Computed values

## InB4Sb5 [Cm], neutral boron vacancy (site 1 of 2), 30-atom cell
HSE06 results
average DOS within approximately ±0.4 eV of the Fermi level: 0.131 states/eV per atom